First-principles data

With GLLB-SC, we obtain for Ti2N2O (space group Cc) a hole mass (harmonic mean over directions) of 1.623 m_e. With DFT (PBEsol), we obtain for InAl4P2As3 (space group R3m) (+1% uniaxial strain along [0001]) a hole mass (harmonic mean over directions) of 0.252 m_e, an energy relative to the unstrained cell of 0.879 meV/atom and a uniaxial stress, positive in tension of 1.250 GPa. With r2SCAN meta-GGA, we obtain for HfSi7C8 (space group Pm) (remark: doubtful) a hole mass (harmonic mean over directions) of 1.046 m_e. With DFT (PBE), we obtain for NaBiTi2O6 (space group C2/m) (+1% biaxial strain in the (100) plane) (remark: doubtful) a hole mass (harmonic mean over directions) of 1.219 m_e. Calculations on delafossite AgTaN2 (space group R-3m) (-0.5% biaxial strain in the (11-20) plane) with DFT (PBEsol) yield a hole mass (harmonic mean over directions) of 0.323 m_e. Calculations on Zn5S4Se (space group R3m) (-2.25% uniaxial strain along [11-20], other dimensions held) with DFT (PBE) yield a hole mass (harmonic mean over directions) of 0.399 m_e, an energy relative to the unstrained cell of 4.122 meV/atom and a uniaxial stress, positive in tension of -2.633 GPa. Calculations on h-BN (-2% uniaxial strain along [11-20]) with rev-vdW-DF2 (remark: doubtful) yield a hole mass (harmonic mean over directions) of 0.938 m_e. Calculations on ordered Mg0.5Zn0.5O (space group P-6m2) with r2SCAN+D3(BJ) yield a hole mass (harmonic mean over directions) of 1.016 m_e. Calculations on LaLuAl2O6 (space group I-42m) (+3% biaxial strain in the (001) plane, other dimensions held) with DFT (PBE) (remark: doubtful) yield a hole mass (harmonic mean over directions) of 1.292 m_e. With r2SCAN meta-GGA, we obtain for CdZn3S2Te2 (space group P-4m2) (+1.6% biaxial strain in the (001) plane) a hole mass (harmonic mean over directions) of 0.290 m_e. With r2SCAN+D3(BJ), we obtain for Cd4Zn4S7Se (space group P3m1) a hole mass (harmonic mean over directions) of 0.470 m_e. Calculations on Cd2Zn6S6TeSe (space group Pm) (+3% biaxial strain in the (100) plane) with DFT (PBE) yield a hole mass (harmonic mean over directions) of 0.324 m_e. With DFT (PBEsol), we obtain for NaY2FeO6 (space group R-3) (+3% uniaxial strain along [0001], other dimensions held) a hole mass (harmonic mean over directions) of 3.813 m_e, a largest spin moment on one atom of 2.390 μB, an energy relative to the unstrained cell of 3.920 meV/atom and a uniaxial stress, positive in tension of 3.989 GPa. With RPBE, we obtain for Ga6AlP3As4 (space group R3m) (+1% biaxial strain in the (0001) plane) a hole mass (harmonic mean over directions) of 0.193 m_e. With PBE+D3, we obtain for Na5AgF6 (space group P2/m) (+2.4% uniaxial strain along [100], other dimensions held) (remark: doubtful) a hole mass (harmonic mean over directions) of 9.335 m_e. Calculations on rutile NiF2 with PBE+U (remark: doubtful) yield a hole mass (harmonic mean over directions) of 2.298 m_e.